DFT results

## LiAgF2 (R-3m)
HSE06 results
calculated energy band gap: 3.29 eV

## CuZn2GaTe4 (I-4)
HSE06+D3 results
calculated energy band gap: 1.63 eV